With DFT (r2SCAN), we obtain for Ag2GaS3 (Cc) (at 300 K) (remark: metallic, and in good metals electrons carry most of the heat; the lattice part leaves out scattering by electrons, so may be too high) a lattice heat conductivity of 1.2 W/(m·K), a κ$_{L}$ (isotopically pure) of 1.2 W/(m·K), a lattice thermal conductivity κ$_{L}$ for 100 nm grains of 0.84 W/(m·K), a phonon thermal diffusivity D$_{ph}$ of 0.71 mm²/s, a volumetric heat capacity at constant volume of 1.74 MJ/(m³ K) and an anharmonic phonon linewidth as a percentage of phonon frequency (weighted by heat capacity) of 3.1.

Calculations on alpha-sodium aluminate (at a temperature of 300 K) with DFT (r2SCAN) yield a lattice heat conductivity of 23 W/(m·K), a κ$_{L}$ (isotopically pure) of 23 W/(m·K), a lattice thermal conductivity κ$_{L}$ for 100 nm grains of 17 W/(m·K), a phonon thermal diffusivity D$_{ph}$ of 7.2 mm²/s, a volumetric heat capacity at constant volume of 3.17 MJ/(m³ K) and an anharmonic phonon linewidth as a percentage of phonon frequency (weighted by heat capacity) of 1.1.

Calculations on tetragonal ScBaSe$_{2}$F (P4/mmm) (at a temperature of 600 K) with DFT (r2SCAN) yield a lattice contribution to the thermal conductivity parallel to a of 1.8 W/(m·K), a lattice thermal conductivity along the b axis of 1.8 W/(m·K) and a κ$_{L}$ along c of 3.3 W/(m·K).

Calculations on monoclinic ScBiO$_{4}$ (P2/c) (at a temperature of 300 K) with DFT (r2SCAN) yield a lattice heat conductivity of 11 W/(m·K), a κ$_{L}$ (isotopically pure) of 11 W/(m·K), a lattice thermal conductivity κ$_{L}$ for 100 nm grains of 6.4 W/(m·K), a phonon thermal diffusivity D$_{ph}$ of 4.5 mm²/s, a volumetric heat capacity at constant volume of 2.55 MJ/(m³ K) and an anharmonic phonon linewidth as a percentage of phonon frequency (weighted by heat capacity) of 1.3.

Calculations on orthorhombic yttrium chromite (at a temperature of 300 K) with r²SCAN+U yield a lattice contribution to the thermal conductivity parallel to a of 9.6 W/(m·K), a lattice thermal conductivity along the b axis of 9.3 W/(m·K) and a κ$_{L}$ along c of 9.7 W/(m·K).

With DFT (r2SCAN), we obtain for monoclinic Mg$_{2}$BiNa$_{3}$O$_{6}$ (C2/m) (at a temperature of 600 K) a lattice heat conductivity of 3.0 W/(m·K), a κ$_{L}$ (isotopically pure) of 3.0 W/(m·K), a lattice thermal conductivity κ$_{L}$ for 100 nm grains of 2.5 W/(m·K), a phonon thermal diffusivity D$_{ph}$ of 0.87 mm²/s, a volumetric heat capacity at constant volume of 3.40 MJ/(m³ K) and an anharmonic phonon linewidth as a percentage of phonon frequency (weighted by heat capacity) of 3.9.

With DFT (r2SCAN), we obtain for rhombohedral KCrS$_{2}$ (potassium chromium disulfide) (R$\bar{3}$m) (at a temperature of 600 K) a lattice contribution to the thermal conductivity parallel to a of 5.5 W/(m·K), a lattice thermal conductivity along the b axis of 5.5 W/(m·K) and a κ$_{L}$ along c of 2.5 W/(m·K).

With DFT (r2SCAN), we obtain for orthorhombic Al$_{4}$SrS$_{7}$ (Pmn2$_{1}$) (at a temperature of 300 K) a lattice heat conductivity of 1.1 W/(m·K), a κ$_{L}$ (isotopically pure) of 1.1 W/(m·K), a lattice thermal conductivity κ$_{L}$ for 100 nm grains of 0.95 W/(m·K), a phonon thermal diffusivity D$_{ph}$ of 0.69 mm²/s, a volumetric heat capacity at constant volume of 1.52 MJ/(m³ K) and an anharmonic phonon linewidth as a percentage of phonon frequency (weighted by heat capacity) of 3.1.

Calculations on BaSnOTe (Pnma) (at 600 K) with r²SCAN+rVV10 yield a lattice contribution to the thermal conductivity parallel to a of 0.43 W/(m·K), a lattice thermal conductivity along the b axis of 0.71 W/(m·K) and a κ$_{L}$ along c of 0.59 W/(m·K).

Calculations on Ba2NiN2 (I4/mmm) (at 300 K) with DFT (r2SCAN) yield a lattice heat conductivity of 3.7 W/(m·K), a κ$_{L}$ (isotopically pure) of 3.7 W/(m·K), a lattice thermal conductivity κ$_{L}$ for 100 nm grains of 2.6 W/(m·K), a phonon thermal diffusivity D$_{ph}$ of 2.2 mm²/s, a volumetric heat capacity at constant volume of 1.69 MJ/(m³ K) and an anharmonic phonon linewidth as a percentage of phonon frequency (weighted by heat capacity) of 4.0.

Calculations on monoclinic NiGa$_{2}$S$_{4}$ (nickel gallium sulfide) (C2) (at a temperature of 300 K) with DFT (r2SCAN) yield a lattice heat conductivity of 3.9 W/(m·K), a κ$_{L}$ (isotopically pure) of 4.0 W/(m·K), a lattice thermal conductivity κ$_{L}$ for 100 nm grains of 2.6 W/(m·K), a phonon thermal diffusivity D$_{ph}$ of 2.2 mm²/s, a volumetric heat capacity at constant volume of 1.80 MJ/(m³ K) and an anharmonic phonon linewidth as a percentage of phonon frequency (weighted by heat capacity) of 1.4.

With DFT (r2SCAN), we obtain for rhombohedral WSc$_{6}$O$_{12}$ (R$\bar{3}$) (at a temperature of 300 K) a lattice heat conductivity of 6.0 W/(m·K), a κ$_{L}$ (isotopically pure) of 6.0 W/(m·K), a lattice thermal conductivity κ$_{L}$ for 100 nm grains of 4.1 W/(m·K), a phonon thermal diffusivity D$_{ph}$ of 2.2 mm²/s, a volumetric heat capacity at constant volume of 2.75 MJ/(m³ K) and an anharmonic phonon linewidth as a percentage of phonon frequency (weighted by heat capacity) of 2.6.

Calculations on orthorhombic ZrBiAgS$_{4}$ (Imma) (at a temperature of 300 K) with DFT (r2SCAN) yield a lattice contribution to the thermal conductivity parallel to a of 1.9 W/(m·K), a lattice thermal conductivity along the b axis of 1.7 W/(m·K) and a κ$_{L}$ along c of 1.8 W/(m·K).

With DFT (r2SCAN), we obtain for rhombohedral Ru$_{3}$Hf$_{2}$Sb$_{2}$ (R3m) (at a temperature of 300 K) a lattice heat conductivity of 10 W/(m·K), a κ$_{L}$ (isotopically pure) of 11 W/(m·K), a lattice thermal conductivity κ$_{L}$ for 100 nm grains of 6.4 W/(m·K), a phonon thermal diffusivity D$_{ph}$ of 4.7 mm²/s, a volumetric heat capacity at constant volume of 2.17 MJ/(m³ K) and an anharmonic phonon linewidth as a percentage of phonon frequency (weighted by heat capacity) of 0.47.

Calculations on trigonal PdGeF$_{6}$ (P$\bar{3}$1c) (at a temperature of 300 K) with DFT (r2SCAN) yield a lattice contribution to the thermal conductivity parallel to a of 5.9 W/(m·K), a lattice thermal conductivity along the b axis of 5.9 W/(m·K) and a κ$_{L}$ along c of 7.3 W/(m·K).

Calculations on trigonal IrPdCaO$_{6}$ (P$\bar{3}$1c) (at a temperature of 300 K) with DFT (r2SCAN) yield a lattice contribution to the thermal conductivity parallel to a of 13 W/(m·K), a lattice thermal conductivity along the b axis of 13 W/(m·K) and a κ$_{L}$ along c of 4.3 W/(m·K).

Calculations on orthorhombic VB$_{4}$O$_{7}$ (Cmcm) (at a temperature of 600 K) with r²SCAN+U yield a lattice contribution to the thermal conductivity parallel to a of 12 W/(m·K), a lattice thermal conductivity along the b axis of 12 W/(m·K) and a κ$_{L}$ along c of 14 W/(m·K).

With r²SCAN+U, we obtain for monoclinic Mn$_{2}$CoSiO$_{4}$ (Cm) (at a temperature of 300 K) a lattice heat conductivity of 3.4 W/(m·K), a κ$_{L}$ (isotopically pure) of 3.4 W/(m·K), a lattice thermal conductivity κ$_{L}$ for 100 nm grains of 2.6 W/(m·K), a phonon thermal diffusivity D$_{ph}$ of 1.3 mm²/s, a volumetric heat capacity at constant volume of 2.60 MJ/(m³ K) and an anharmonic phonon linewidth as a percentage of phonon frequency (weighted by heat capacity) of 3.4.

With DFT (r2SCAN), we obtain for rhombohedral ScKSeS (R3m) (at a temperature of 600 K) a lattice heat conductivity of 2.2 W/(m·K), a κ$_{L}$ (isotopically pure) of 2.2 W/(m·K), a lattice thermal conductivity κ$_{L}$ for 100 nm grains of 1.9 W/(m·K), a phonon thermal diffusivity D$_{ph}$ of 1.3 mm²/s, a volumetric heat capacity at constant volume of 1.66 MJ/(m³ K) and an anharmonic phonon linewidth as a percentage of phonon frequency (weighted by heat capacity) of 3.7.

Calculations on monoclinic V$_{4}$Mn$_{2}$Ba$_{3}$O$_{14}$F$_{2}$ (C2/m) (at a temperature of 600 K) with r²SCAN+U yield a lattice contribution to the thermal conductivity parallel to a of 0.94 W/(m·K), a lattice thermal conductivity along the b axis of 1.4 W/(m·K) and a κ$_{L}$ along c of 1.0 W/(m·K).

With DFT (r2SCAN), we obtain for baddeleyite-type scandium oxyfluoride (at a temperature of 300 K) a lattice heat conductivity of 8.0 W/(m·K), a κ$_{L}$ (isotopically pure) of 8.0 W/(m·K), a lattice thermal conductivity κ$_{L}$ for 100 nm grains of 6.5 W/(m·K), a phonon thermal diffusivity D$_{ph}$ of 2.8 mm²/s, a volumetric heat capacity at constant volume of 2.83 MJ/(m³ K) and an anharmonic phonon linewidth as a percentage of phonon frequency (weighted by heat capacity) of 1.9.

With DFT (r2SCAN), we obtain for cadmium thiogallate (CdGa$_{2}$S$_{4}$) (at a temperature of 600 K) a lattice heat conductivity of 3.2 W/(m·K), a κ$_{L}$ (isotopically pure) of 3.3 W/(m·K), a lattice thermal conductivity κ$_{L}$ for 100 nm grains of 1.9 W/(m·K), a phonon thermal diffusivity D$_{ph}$ of 1.8 mm²/s, a volumetric heat capacity at constant volume of 1.76 MJ/(m³ K) and an anharmonic phonon linewidth as a percentage of phonon frequency (weighted by heat capacity) of 2.4.

With DFT (r2SCAN), we obtain for monoclinic ZrCu$_{2}$Ba$_{2}$S$_{5}$ (C2/m) (at a temperature of 300 K) a lattice heat conductivity of 2.1 W/(m·K), a κ$_{L}$ (isotopically pure) of 2.1 W/(m·K), a lattice thermal conductivity κ$_{L}$ for 100 nm grains of 1.6 W/(m·K), a phonon thermal diffusivity D$_{ph}$ of 1.2 mm²/s, a volumetric heat capacity at constant volume of 1.73 MJ/(m³ K) and an anharmonic phonon linewidth as a percentage of phonon frequency (weighted by heat capacity) of 4.1.

With DFT (r2SCAN), we obtain for monoclinic NbRhCa$_{2}$O$_{6}$ (P2$_{1}$/c) (at a temperature of 300 K) a lattice contribution to the thermal conductivity parallel to a of 7.7 W/(m·K), a lattice thermal conductivity along the b axis of 7.1 W/(m·K) and a κ$_{L}$ along c of 7.4 W/(m·K).